We ran r2SCAN+rVV10 on an orthorhombic (Pca2_1) Hf₀.₅Zr₀.₅O₂(001) ferroelectric capacitor with Mo(110) electrodes at zero bias (8 cation planes thick, ordered alloy, bcc Mo strained to fit the film, abrupt single-domain model, polarization counted from cubic fluorite, with Al in place of the metal of the electrode's first plane at its top interface, polarized toward the top interface, at the interface that the polarization points toward) (remark: not checked against measurements) and found that its number of contacts from film Zr to electrode Al, normalized by interface area is 11.4 per nm², its closest Zr(film)···Al(electrode) contact is 2.86 angstrom and its avg. contact length, film Zr to electrode Al is 3.18 angstrom.